1. Hg2NiPd3S6 [P-3m1]: r2SCAN+rVV10 average volume per atom 18.0 Å³ per atom